monoclinic OS3Si2 (space group C2, monoclinic), +3% biaxial strain in the (010) plane by HSE12s → calculated direct band gap 4.535 eV, E_strain 10.17 meV per atom, mean in-plane stress σ∥ (positive = tensile) 2.527 GPa
monoclinic Al4As6BGa (space group Cm, monoclinic), on the lattice of GaAl4BP6 by DFT (PBEsol) → calculated direct band gap 0.664 eV